Calculated properties

crystal & space group & case & theory & remark & result \\
\hline
trigonal NbZr$_2$N$_3$(10$\bar{1}$0) slab & #164 & thickness t = 5.5 Å & SevenNet-0 (machine-learned potential) & - & surface energy 1.83 J/m2 \\
rhombohedral YScLaSbO$_6$ & #146 & - & DFT-HSE06 & - & theoretical band gap 4.01 eV \\
monoclinic Pt$_3$Ge(010) slab & #12 & thickness t = 7.8 Å & DFT-PBEsol & - & surface energy 2.04 J/m2 \\
triclinic SnSSe & #1 & - & MACE-MPA-0 (machine-learned potential) & - & energy of formation -0.32 eV/atom \\
trigonal ordered Ga$_{0.5}$Al$_{0.5}$P & #156 & neutral P vacancy ($\mathrm{V_{P}}$) (next to 3 Al and 1 Ga), 36-atom host supercell, chemical potentials taken from the elemental phases & DFT-PBEsol & doubtful: it includes the strain energy of another functional's geometry & defect formation energy 3.98 eV \\
rock-salt gallium nitride(001) slab & - & thickness t = 10.6 Å & DFT-r2SCAN & doubtful: it includes the strain energy of another functional's geometry & surface energy 1.10 J/m2 \\
monoclinic Ga$_7$PAs$_4$Sb$_2$ & #8 & neutral Sb on the As site ($\mathrm{Sb_{As}}$) (site 2 of 4), 42-atom host supercell, chemical potentials taken from the elemental phases & DFT-r2SCAN & - & defect formation energy 0.53 eV \\
MgPb & Pmma & (001) surface, 5.3 Å film & MACE-MPA-0 (machine-learned potential) & - & surface energy 0.37 J/m2 \\